Calculated properties

crystal & symmetry & method & result \\
\hline
C2H6BaN4O5 & No. 14 & HSE & calculated band gap energy Eg of the free-standing monolayer 6.14 eV \\
C5H12BaCl2O11P2 & No. 12 & HSE & calculated band gap energy Eg of the free-standing monolayer 6.00 eV \\
Mn2Ga2Se5 & No. 164 & r2SCAN+rVV10 & calculated band gap energy Eg of the free-standing monolayer 0.38 eV; calculated monolayer direct band gap 0.63 eV \\
TiTeSe4 & C2/m & HSE & calculated band gap energy Eg of the free-standing monolayer 0.69 eV \\